{"compound": "orthorhombic O4SnZr", "space_group": "Cmmm, #65", "system": "gap: own, wavelength: 589, thickness: 500", "method": "r2SCAN with independent particles and PBE0's gap", "polarization anisotropy of the absorption onset [eV]": 1.00, "linear absorption coefficient at a wavelength of 589 nm [per μm]": 0.00, "photovoltaic efficiency limit for an absorber thickness of 500 nm [%]": 0.0, "ion-clamped dielectric constant within the independent-particle approximation (IPA)": 3.76, "Abbe's number": 48.2}
{"compound": "tetragonal SbTe4Th5", "space_group": "P4/mmm, #123", "system": "element: Te", "method": "PBEsol, harmonic", "minimum PBEsol ω_opt at Γ (< 0 if imaginary) [cm^-1]": 38, "highest zone-centre vibrational frequency in PBEsol neglecting LO–TO splitting [cm^-1]": 140, "lowest phonon frequency at cell-doubling q-points (PBEsol, negative if imaginary) [cm^-1]": 20, "largest imaginary phonon frequency from PBEsol (shown as negative, 0 if none) [cm^-1]": 0, "maximum lattice vibrational frequency at the PBEsol level [cm^-1]": 145, "average phonon wavenumber in GGA-PBEsol [cm^-1]": 104}
{"compound": "orthorhombic Bi4S3Se3", "space_group": "Pmc21, #26", "method": "perturbation theory (r2SCAN)", "electronic contribution to the dielectric constant as entered in AMSET": 13.6}
{"compound": "monoclinic Ge3Ni4Si", "space_group": "P21/m, #11", "method": "G0W0 from r2SCAN", "G0W0 electron lifetime at 2 eV [fs]": 8.8, "electron inelastic mean free path λ at 2 eV in the G0W0 approximation [nm]": 6.3, "electron inelastic mean free path λ at 5 eV in the G0W0 approximation [nm]": 1.64, "hot-hole lifetime at 2 eV (G0W0) [fs]": 10.0, "hot-hole inelastic mean free path λh at 2 eV from one-shot GW [nm]": 1.0}